Simulation summary

Formula & Symmetry & Case & Theory & Remark & Work function φ [eV] \\
\hline
In$_3$Zn$_2$(100) slab & P4/mbm & thickness t = 7.2 Å & vdW-DF3-opt2 & - & 4.25 \\
Ni$_2$Ti$_6$N(100) slab & C2/m & thickness t = 15.1 Å & r2SCAN & - & 4.57 \\
Sc6Au5Ag & - & (010) film, about 7 Å thick ({110} on the underlying cubic axes), with Cu for the outermost Au & mBEEF & - & 3.41 \\
Ni$_3$Ge$_4$(001) slab & C2/m & thickness t = 14.0 Å & HSE06 & - & 4.51 \\
Ti2O3 & - & (11-20) film, about 8 Å thick, with S for the outermost O & v2-sregTM & - & 5.04 \\
CuPtSc(100) slab & I4mm & thickness t = 6.7 Å & WC & - & 3.26 \\
Al$_2$Ca$_4$N & - & (110) thin film, around 8 Å in thickness, indices relative to the ordered structure's axes, outermost Ca exchanged for Ba & r2SCAN & - & 2.14 \\
Mn2IrSi & F-43m & (110) surface, 4.1 Å film & r2SCAN & - & 4.13 \\
AlGaGe & - & (110) thin film, around 11 Å in thickness, indices relative to the ordered structure's axes, outermost Al exchanged for Cd & HSE06 & doubtful: this k-mesh is coarse for a metal & 4.09 \\
ordered Ta$_{0.2}$Nb$_{0.8}$Mn(101) slab & P4/mmm & thickness t = 11.9 Å & WC & - & 3.40 \\
Au5Ag4Zn & P4/mmm & (110) surface, 8.1 Å film & HSE06 & - & 4.35 \\
MgSrBa$_2$(110) slab & P4/mmm & thickness t = 9.2 Å & PBEsol & - & 2.57 \\
Au$_2$Ca$_4$Sr(100) slab & P2$_1$/m & thickness t = 7.6 Å & r2SCAN & - & 3.00 \\
Zn$_2$Au$_2$Pd$_5$(100) slab & C2/m & thickness t = 11.2 Å & vdW-DF3-opt1 & - & 5.05 \\
CaMg2Cu4 & I4/mcm & (100) surface, 7.7 Å film & PBEsol & - & 3.92 \\
In2GaAs2Sb & P-3m1 & (10-10) surface, 13.6 Å film & vdW-DF2 & - & 4.59 \\
Al$_6$Co$_5$Fe(010) slab & Cmmm & thickness t = 18.0 Å & PBEsol & - & 4.92 \\
Sn$_2$Ag$_8$Mg(100) slab & C2/m & thickness t = 14.6 Å & r2SCAN & - & 4.35 \\
ordered WS$_{1.5}$Te$_{0.5}$ & - & Nb on the W site (Nb$_{\mathrm{W}}$) (next to 5 S and 1 Te) in a sheet, 1 out of 12 & r2SCAN+rVV10 & doubtful & 5.92 \\
TaCo5 & Cmmm & (100) surface, 3.6 Å film & LDA & - & 4.45 \\
PdY$_2$Ge$_2$(100) slab & P4/mbm & thickness t = 6.8 Å & PBEsol & - & 3.50 \\
TaW5 & C2/m & (110) surface, 12.0 Å film & PBEsol & - & 4.17 \\
SnAg$_4$(101) slab & I4/m & thickness t = 3.5 Å & PBEsol & - & 4.42 \\
AgAuCl4 & - & Hg substituting for Ag in a sheet, 1 in 6 & WC & - & 5.96 \\